Simulation summary

- an extra Ti atom in amorphous Al3O3N, charge +2, Fermi level at mid-gap, mean over cells' lowest sites: DD-PBE0 on r²SCAN geometries (remark: not checked against measurements; a learned potential made the glass) dissolution energy with respect to a free Ti atom -5.03 eV
- Ir (space group Fm-3m), Sc$_\text{Ir}$ defect: optB86b-vdW on r²SCAN geometries (remark: not checked against measurements) E$_{sol}$(Sc) vs. bulk Sc -2.40 eV
- palladium silicide Pd$_{2}$Si (space group P-62m), Sn$_\text{Si}$ defect, the lowest of the inequivalent sites: DFT-r2SCAN (remark: not checked against measurements) dissolution energy of Sn with elemental bulk Sn and Si as reference states 0.37 eV
- interstitial Ta in organosilicate glass (SiCOH) with a CH3/Si ratio of 2/3, charge +2, Fermi level at mid-gap, mean over cells' lowest sites: DFT-r2SCAN (remark: not checked against measurements; the glass is a bond-switching model) E$_{sol}$ vs. bulk Ta 5.39 eV, dissolution energy with respect to a free Ta atom -2.52 eV
- added W atom in a-Ga$_{2}$O$_{3}$, charge +5, Fermi level at mid-gap, mean over cells' lowest sites: r²SCAN+rVV10 on r²SCAN geometries (remark: not checked against measurements; a learned potential made the glass; charge or spin leaves the guest in some cells) E$_{sol}$ vs. bulk W -2.69 eV, dissolution energy with respect to a free W atom -11.04 eV
- amorphous MgSiO3, one He atom, at one cell's lowest site, centred 2.37 Å from the nearest atom of the undisturbed glass, closest contact He to O 2.48 Å: rev-vdW-DF2 on r²SCAN+rVV10 geometries (remark: not checked against measurements; a learned potential made the glass) gas insertion energy E$_{ins}$ (w.r.t. the free gas, negative for binding) 0.13 eV
- added Mo atom in a-Sc$_{2}$O$_{3}$, charge +5, Fermi level at mid-gap, mean over cells' lowest sites: HSE06 on r²SCAN geometries (remark: not checked against measurements; a learned potential made the glass) dissolution energy with respect to a free Mo atom -6.04 eV
- rhodium silicide RhSi (space group Pnma), V_Rh–Br complex, Br next to 6 Si and 1 Rh, including the vacancy's formation, Br taken from HBr with release of H2, removed Rh referred to the pure element: RPBE on rescaled r²SCAN geometries (remark: not checked against measurements) dissolution energy neglecting zero-point vibrations 5.57 eV, heat of solution with the ZPE correction calculated in r2SCAN 5.58 eV
- hafnium carbide HfC (space group Fm-3m), Sb$_\text{i}$ defect: DFT-r2SCAN (remark: not checked against measurements; it pushes an atom of C off its site) E$_{sol}$(Sb) vs. bulk Sb 9.71 eV
- titanium carbide TiC (space group Fm-3m), Ge$_\text{Ti}$ defect: DFT-r2SCAN (remark: not checked against measurements) dissolution energy of Ge with elemental bulk Ge and Ti as reference states 6.28 eV
- Cu (space group Fm-3m), Bi$_\text{Cu}$ defect: PBEsol on r²SCAN geometries (remark: not checked against measurements) E$_{sol}$(Bi) vs. bulk Bi 1.84 eV
- molybdenum carbide MoC (space group P-6m2), K$_\text{Mo}$ defect: optB86b-vdW on r²SCAN geometries (remark: not checked against measurements) dissolution energy of K with elemental bulk K and Mo as reference states 9.79 eV